Computed values

VHfCo2 (P4/mmm) was studied in TPSS (remark: doubtful: it includes the strain energy of another functional's geometry), where its enthalpy of mixing ΔH_mix from the Pm-3m end members CoV and CoHf equals 66.01 meV per atom.
Within vdW-DF, Sc3Ru2Tl (P4/mmm) is found to have an electronic DOS in a window of about ±0.4 eV centered on the Fermi energy of 0.466 states/eV per atom.